Simulation summary

DFT-r2SCAN run on Lu20Pa3HfZrAl15C32 (P1, no. 1), (001)-oriented surface (remark: on the LuAl7 side of (001), C next to Lu, H to C and Lu) finished: barrier to splitting adsorbed CH4 in r2SCAN = 1.24 eV, barrier to splitting gaseous CH4 in r2SCAN = 0.95 eV, transition-state energy for splitting CH4 in r2SCAN = 0.95 eV
DFT-r2SCAN run on TiSi39C40 (Pm, no. 6), (010)-oriented surface (remark: on the SiC side of (010), C nearest to Si, H to C) finished: barrier to splitting adsorbed CH4 in r2SCAN = 0.46 eV
DFT-r2SCAN run on Er10ZrCoNi7Bi11 (P1, no. 1), (001)-oriented surface (remark: on the first side of (001), C next to Co, H to Co and Er) finished: barrier to splitting adsorbed CH4 in r2SCAN = 0.18 eV, transition-state energy for splitting CH4 in r2SCAN = -0.02 eV, energy of CH4's fragments side by side in r2SCAN = -0.53 eV
DFT-r2SCAN run on InGa3As4 (P-43m), (100) surface (remark: on (100), C next to Ga, H to As) finished: barrier to splitting adsorbed CH4 in r2SCAN = 1.92 eV, barrier to splitting gaseous CH4 in r2SCAN = 1.86 eV, energy of CH4's fragments side by side in r2SCAN = 0.23 eV, transition-state energy for splitting CH4 in r2SCAN = 1.86 eV
DFT-r2SCAN run on scandium orthoaluminate (R-3, no. 148), (0001)-oriented surface (remark: on (0001), C next to Sc, H to O) finished: barrier to splitting adsorbed CH4 in r2SCAN = 1.16 eV, energy of CH4's fragments side by side in r2SCAN = 0.68 eV
DFT-r2SCAN run on MgTi3N4 (Cmmm, no. 65), (201)-oriented surface (remark: on (201), C next to Ti, H to N and Ti) finished: barrier to splitting adsorbed CH4 in r2SCAN = 1.33 eV, barrier to splitting gaseous CH4 in r2SCAN = 1.23 eV, transition-state energy for splitting CH4 in r2SCAN = 1.23 eV
DFT-r2SCAN run on LiThCu4 (P63mc, no. 186), (10-10)-oriented surface (remark: on (10−10), C next to Th, H to Cu and Th) finished: barrier to splitting adsorbed CH4 in r2SCAN = 0.79 eV, barrier to splitting gaseous CH4 in r2SCAN = 0.56 eV, transition-state energy for splitting CH4 in r2SCAN = 0.56 eV
DFT-r2SCAN run on Ni14In7WTe14 (P63/m, no. 176), (0001)-oriented surface (remark: on the W side of (0001), next to W) finished: barrier to splitting adsorbed CH4 in r2SCAN = 0.47 eV, transition-state energy for splitting CH4 in r2SCAN = -0.06 eV, energy of CH4's fragments side by side in r2SCAN = -0.94 eV
DFT-r2SCAN run on Zr7N8 (P-1, no. 2), (-212)-oriented surface (remark: on (−212), C next to Zr, H to N and Zr) finished: barrier to splitting adsorbed CH4 in r2SCAN = 1.07 eV, barrier to splitting gaseous CH4 in r2SCAN = 0.91 eV, transition-state energy for splitting CH4 in r2SCAN = 0.91 eV
DFT-r2SCAN run on TaWSi (P-62m, no. 189), (11-21)-oriented surface (remark: on the WSi side of (11−21), C next to W, H to Ta and W) finished: barrier to splitting adsorbed CH4 in r2SCAN = 0.30 eV, transition-state energy for splitting CH4 in r2SCAN = -0.13 eV, energy of CH4's fragments side by side in r2SCAN = -0.72 eV
DFT-r2SCAN run on Ir3Pt19Cu2Si12 (P-42m), (113) surface (remark: on the Ir3Pt7Cu2 side of (113), next to Ir) finished: barrier to splitting adsorbed CH4 in r2SCAN = 0.47 eV, barrier to splitting gaseous CH4 in r2SCAN = 0.34 eV, energy of CH4's fragments side by side in r2SCAN = -0.10 eV, transition-state energy for splitting CH4 in r2SCAN = 0.34 eV
DFT-r2SCAN run on Ba8SnO6 (Amm2), (100) surface (remark: on the Ba3SnO2 side of (100), C next to Ba, H to Ba and O) finished: barrier to splitting adsorbed CH4 in r2SCAN = 0.66 eV, barrier to splitting gaseous CH4 in r2SCAN = 0.52 eV, transition-state energy for splitting CH4 in r2SCAN = 0.52 eV
DFT-r2SCAN run on Ca6NiCu5As6 (Amm2), (231) surface (remark: on the NiCu3As2 side of (231), next to Ni) finished: barrier to splitting adsorbed CH4 in r2SCAN = 0.59 eV, barrier to splitting gaseous CH4 in r2SCAN = 0.41 eV, transition-state energy for splitting CH4 in r2SCAN = 0.41 eV
DFT-r2SCAN run on SrCa2SiO5 (P21/c, no. 14), (102)-oriented surface (remark: on (102), C next to Ca and Sr, H to Ca, O and Sr) finished: barrier to splitting adsorbed CH4 in r2SCAN = 0.86 eV, barrier to splitting gaseous CH4 in r2SCAN = 0.62 eV, transition-state energy for splitting CH4 in r2SCAN = 0.62 eV